- NaLiB2C2 (P63/mmc): TASK calculated E_g,dir^TASK − E_g,fund^TASK 0.44 eV
- cubic As4In6MgSe4 (F-43m): TASK calculated E_g,dir^TASK − E_g,fund^TASK 0.00 eV
- monoclinic silver copper indium sulfide (AgCuIn2S4) (P2_1): TASK calculated E_g,dir^TASK − E_g,fund^TASK 0.00 eV
- orthorhombic AgBrF3HSr3 (Pmmn): TASK calculated E_g,dir^TASK − E_g,fund^TASK 0.00 eV
- monoclinic Pt2S6Si (C2/m): TASK calculated E_g,dir^TASK − E_g,fund^TASK 0.11 eV